According to PBEsol on rescaled r2SCAN geometries, the I(i) defect in orthorhombic titanium disilicide (Fddd) (I kicks out one Si and occupies its site, I2 partial pressure of 1 bar, neglecting compound formation) (remark: not checked against measurements; the small cell strains the interstitial, raising its energy) has a common logarithm of the equilibrium I-to-host atom ratio in solid solution at 100 °C of -65.9, a common logarithm of the equilibrium I-to-host atom ratio in solid solution at 400 °C of -38.9 and a common logarithm of the equilibrium I-to-host atom ratio in solid solution at 800 °C of -26.3.